First-principles data

Hf5Nb3 (space group Immm, no. 71); DFT-PBEsol; formation enthalpy: 0.05 eV atom⁻¹
Rb2NiSe3 (space group C2/m, no. 12); DFT (r2SCAN); formation enthalpy: -0.81 eV atom⁻¹
CaMg15Si8 (space group R3m, no. 160); DFT (r2SCAN); formation enthalpy: -0.15 eV atom⁻¹
Cr5B2 (space group Cmmm), no spin; DFT (r2SCAN); formation enthalpy: -0.12 eV atom⁻¹
AlGe5 (space group Pmma, no. 51); DFT (r2SCAN); formation enthalpy: 0.02 eV atom⁻¹
SiAs2S5 (space group C2, no. 5); r2SCAN+rVV10; formation enthalpy: -0.32 eV atom⁻¹
Ti2VGa (space group P-6m2, no. 187); DFT (r2SCAN); formation enthalpy: -0.28 eV atom⁻¹
CrNbO5 (space group P2_1/m, no. 11); r2SCAN+U+rVV10; formation enthalpy: -2.29 eV atom⁻¹